Simulation summary

Formula	System	Theory	Ionization energy [eV]
alpha-gallium germanium telluride	(0001) surface	r2SCAN+rVV10	5.20